{"formula": "GaGeP", "sg": "P3m1", "case": "+3% shear strain between [0001] and [11-20]", "xc": "Hartree-Fock+SOC", "remark": "without LO-TO splitting", "maximum zone-center phonon frequency (no LO-TO splitting) [1/cm]": 415}
{"formula": "Ba2 Ca2 Ge1 O8 Si1", "sg": "Pm", "xc": "PBEsol", "remark": "without LO-TO splitting", "maximum zone-center phonon frequency (no LO-TO splitting) [1/cm]": 899}
{"formula": "Ga2TeSe", "sg": "P-6m2", "case": "+2.4% uniaxial strain along [11-20], other dimensions held", "xc": "vdW-DF2", "remark": "without LO-TO splitting", "maximum zone-center phonon frequency (no LO-TO splitting) [1/cm]": 251}
{"formula": "F2 N2 Zn1", "sg": "C2/m", "xc": "HSE06+D3(BJ)", "remark": "without LO-TO splitting", "maximum zone-center phonon frequency (no LO-TO splitting) [1/cm]": 2482}
{"formula": "Pd1 Pt3", "sg": "I4/mmm", "case": "biaxially strained by +3% in the (001) plane", "xc": "HSE06", "remark": "without LO-TO splitting", "maximum zone-center phonon frequency (no LO-TO splitting) [1/cm]": 204}
{"formula": "Ca1 O3 Zr1", "sg": "Pm3̄m", "case": "at the lattice parameters of CaGeO₃", "xc": "optB88-vdW", "remark": "doubtful: the result may have an error that comes from the set-up or the analysis; without LO-TO splitting", "maximum zone-center phonon frequency (no LO-TO splitting) [1/cm]": 1024}
{"formula": "In2 N1 Zr6", "sg": "Fm3̄m", "xc": "HSE06", "remark": "without LO-TO splitting", "maximum zone-center phonon frequency (no LO-TO splitting) [1/cm]": 463}
{"formula": "Cd1 Pb3 Te4", "sg": "Pmmm", "case": "biaxially strained by +2% in the (001) plane", "xc": "r2SCAN", "remark": "without LO-TO splitting", "maximum zone-center phonon frequency (no LO-TO splitting) [1/cm]": 114}
{"formula": "In2 Ni1", "sg": "P4/mmm", "xc": "SevenNet-0 (machine-learned potential)", "remark": "without LO-TO splitting", "maximum zone-center phonon frequency (no LO-TO splitting) [1/cm]": 190}
{"formula": "Al2 Cd3 Te6", "sg": "R3", "xc": "r2SCAN", "remark": "without LO-TO splitting", "maximum zone-center phonon frequency (no LO-TO splitting) [1/cm]": 305}
{"formula": "Ba3BeN2Se", "sg": "P4/mmm", "xc": "r2SCAN", "remark": "without LO-TO splitting", "maximum zone-center phonon frequency (no LO-TO splitting) [1/cm]": 1134}
{"formula": "Cd1 Pb3 S3 Se1", "sg": "R3m", "case": "at the lattice parameters of CdHg₃S₃Se", "xc": "SevenNet-0 (machine-learned potential)", "remark": "doubtful: a control may not isolate what it is meant to, or may not be quite as described; without LO-TO splitting", "maximum zone-center phonon frequency (no LO-TO splitting) [1/cm]": 270}
{"formula": "Ca3 Lu2 Ni6 Y1", "sg": "Cmmm", "xc": "r2SCAN", "remark": "without LO-TO splitting", "maximum zone-center phonon frequency (no LO-TO splitting) [1/cm]": 212}
{"formula": "Al1 As2 Ga5 P4", "sg": "P3m1", "case": "uniaxial strain ε = +1% along [112̄0]", "xc": "PBEsol", "remark": "without LO-TO splitting", "maximum zone-center phonon frequency (no LO-TO splitting) [1/cm]": 453}
{"formula": "As1 Ga4 P1 Sb2", "sg": "I4̄", "case": "uniaxial strain ε = +1.5% along [100]", "xc": "B3LYP", "remark": "without LO-TO splitting", "maximum zone-center phonon frequency (no LO-TO splitting) [1/cm]": 318}
{"formula": "In4S2Te3Se", "sg": "P1", "case": "-1% biaxial strain in the (010) plane", "xc": "PBEsol", "remark": "without LO-TO splitting", "maximum zone-center phonon frequency (no LO-TO splitting) [1/cm]": 324}
{"formula": "Al1 As2 Ga2 In1 N2", "sg": "Pm", "case": "at p = 2 GPa", "xc": "PET-OMat-S (machine-learned potential)", "remark": "without LO-TO splitting", "maximum zone-center phonon frequency (no LO-TO splitting) [1/cm]": 540}
{"formula": "Hf1 Li2 Se5 Sr2", "sg": "C2/m", "xc": "PBEsol", "remark": "without LO-TO splitting", "maximum zone-center phonon frequency (no LO-TO splitting) [1/cm]": 415}
{"formula": "Hf2 Ta3 Ti6 Zr1", "sg": "Cmmm", "case": "at the lattice parameters of Hf₂ZrTa₃Mn₆", "xc": "r2SCAN", "remark": "without LO-TO splitting", "maximum zone-center phonon frequency (no LO-TO splitting) [1/cm]": 279}
{"formula": "Cu2 Pt3", "sg": "R3̄m", "case": "at p = 4 GPa", "xc": "MEAM (force field)", "remark": "without LO-TO splitting", "maximum zone-center phonon frequency (no LO-TO splitting) [1/cm]": 183}
{"formula": "Se2 Te2 Ti1 Zr1", "sg": "P3m1", "case": "uniaxial strain ε = -0.5% along [112̄0]", "xc": "rVV10", "remark": "without LO-TO splitting", "maximum zone-center phonon frequency (no LO-TO splitting) [1/cm]": 263}
{"formula": "Mo2 Nb2 Rh1 Ta1", "sg": "I4mm", "case": "at p = 12 GPa", "xc": "PBEsol", "remark": "without LO-TO splitting", "maximum zone-center phonon frequency (no LO-TO splitting) [1/cm]": 275}
{"formula": "S3 Se1 Zr2", "sg": "C2/m", "xc": "r2SCAN+D3(BJ)", "remark": "without LO-TO splitting", "maximum zone-center phonon frequency (no LO-TO splitting) [1/cm]": 331}
{"formula": "As2 Ir1 La1", "sg": "R3̄m", "xc": "r2SCAN", "remark": "without LO-TO splitting", "maximum zone-center phonon frequency (no LO-TO splitting) [1/cm]": 215}
{"formula": "Cd3 Hg2 S8 Zn3", "sg": "P3m1", "case": "at p = 3 GPa", "xc": "HSE06", "remark": "without LO-TO splitting", "maximum zone-center phonon frequency (no LO-TO splitting) [1/cm]": 351}
{"formula": "hexagonal close-packed Ru", "case": "uniaxial strain ε = -1.5% along [0001]", "xc": "HSE06", "remark": "without LO-TO splitting", "maximum zone-center phonon frequency (no LO-TO splitting) [1/cm]": 281}
{"formula": "Ge1 Li2 Se3", "sg": "Imm2", "xc": "SevenNet-0 (machine-learned potential)", "remark": "without LO-TO splitting", "maximum zone-center phonon frequency (no LO-TO splitting) [1/cm]": 291}
{"formula": "Ag1 Cu1 Sc2 Se4", "sg": "I4̄", "case": "at p = 4 GPa", "xc": "PET-OMAD-S+D3(BJ) (machine-learned potential)", "remark": "without LO-TO splitting", "maximum zone-center phonon frequency (no LO-TO splitting) [1/cm]": 326}
{"formula": "Sc6SiGeC2", "sg": "Fm-3m", "xc": "r2SCAN", "remark": "without LO-TO splitting", "maximum zone-center phonon frequency (no LO-TO splitting) [1/cm]": 584}
{"formula": "As4 Ca1 Mg5", "sg": "P3̄m1", "case": "(101̄0)-plane biaxial strain: -4.5%, cell clamped out of plane", "xc": "MACE-MPA-0 (machine-learned potential)", "remark": "without LO-TO splitting", "maximum zone-center phonon frequency (no LO-TO splitting) [1/cm]": 302}
{"formula": "Ga1 Rh2 Zn1", "sg": "Fm3̄m", "xc": "N12", "remark": "without LO-TO splitting", "maximum zone-center phonon frequency (no LO-TO splitting) [1/cm]": 211}
{"formula": "Hg3 La2 Sr1", "sg": "P4/mmm", "xc": "r2SCAN", "remark": "without LO-TO splitting", "maximum zone-center phonon frequency (no LO-TO splitting) [1/cm]": 105}